r2SCAN+rVV10 gives the band of the Hf-N stretch of N bonded to two C and Hf (one mode per cell) at the reacting site after the step (O)2Hf(NEtMe)2* + H2O → (O)2Hf(NEtMe)(OH)* + HNEtMe (earlier: Hf(NEtMe)4 binds at O-H and loses NEtMe as HNEtMe, then the grafted group loses NEtMe as HNEtMe to another O-H) on amorphous SiO2 with 4.1 OH per nm² (1.5 nm² cell) (remark: such values missed their lab check in r2SCAN+rVV10; one small patch, and a learned potential made the glass; the product may have lower forms; less sure, as it couples to atoms that were held) a vibrational frequency in the harmonic approximation of 583 cm⁻¹ and a harmonic vibrational frequency upon H-to-D isotopic substitution of 508 cm⁻¹.